DFT results

With LAK on r2SCAN geometries, we obtain for an In atom (bonded to 5 O; 2.52 Å from the defect) at interstitial H (charge -1; as a hydroxyl; nearest metals Zn at 2.5 Å, In at 2.5 Å, Zn at 2.6 Å, Zn at 2.6 Å and In at 2.7 Å) in In-Ga-Zn oxide (amorphous, 1:1:4 metal atomic ratio) (remark: such values missed their lab check, which had only other elements; a learned potential made the glass; it may ionize in a larger cell; metals trap two of the electrons, and in HSE06 such forms are almost never as stable as charge +1; includes a lasting rearrangement of the glass) an indium-115 quadrupolar coupling C_Q of -87 MHz. Calculations on SiH2I on the Si-terminated (021) facet of TiSi2 in the C49 structure (axis convention a < c < b) with RPBE//rev-vdW-DF2 (remark: the same calculation in rev-vdW-DF2 missed its lab check) yield an energy of formation from SiH4(g), HI(g) and H2(g) of -1.01 eV. With r2SCAN-D4//ωB97X-D3(BJ), we obtain for the reaction C3H6(g) + e⁻ → CH3CCH2⁺(g) + H⁻(g) + e⁻ (parent molecule: propene) (remark: not checked against measurements) a reaction threshold energy from thermochemistry at 0 K of 11.16 eV. Calculations on Si_3≡Si• near SiO2 on Si0.75Ge0.25(001) strained to the Si lattice (0.8 Å into the Si0.75Ge0.25 from interface 2, total charge 0, reaction: Si• + NH3 → Si-NH2 + H) with RPBE + transition-state theory with a kT/h prefactor (remark: one path at one site in one model; the bonds that change differ from those named; the released atom ends up bonded, not free; the products have a lower arrangement; not checked against measurements) yield a base-10 logarithm of the reverse rate constant (s⁻¹) including zero-point energy at 125 °C of 6.4 and a base-10 logarithm of the reverse rate constant (s⁻¹) including zero-point energy at 400 °C of 9.3.